## gas-phase EI fragmentation SiH3F + e⁻ → [SiH2F]⁺ + H + 2e⁻
CCSD(T)//ωB97X-D3(BJ) results
remark: not checked against measurements
thermodynamic threshold (T = 0 K): 12.05 eV